DFT results

Q: What does DFT (PBEsol) give for MgSc2Mn in P4/mmm?
A: The bulk modulus is 66 GPa.

Q: What does DFT (PBEsol) give for ScFeSi in I4/mmm?
A: The bulk modulus is 120 GPa.

Task: estimate the PET-OMAD-S (machine-learned potential) result for Sc2HfZn6 in P6/mmm.
Answer: bulk modulus 90 GPa

Task: estimate the MACE-MPA-0 (machine-learned potential) result for CoNi3 in R-3m.
Answer: bulk modulus 214 GPa

Task: estimate the DFT (PBEsol) result for MgSnZn2O4 in Cm.
Answer: bulk modulus 92 GPa

Q: What does DFT (PBEsol) give for Rh$_2$CoSe$_6$ in C2/m?
A: The bulk modulus is 111 GPa.

Q: What does PET-OMat-S (machine-learned potential) give for BaSn$_2$Te$_3$ in C2/c?
A: The bulk modulus is 25 GPa.

Q: What does PET-MAD-S 1.6 (machine-learned potential) give for Mg8Hf3ZrPb4 in I4/mmm?
A: The bulk modulus is 60 GPa.